Computed values

TiMgF₆ in Fm3̄m, #225 was studied in LDA (remark: doubtful), where its conduction-band effective mass equals 5.26 m₀. SnAlAgTe₄ in I4̄, #82 was studied in r²SCAN+rVV10, where its conduction-band effective mass equals 0.36 m₀.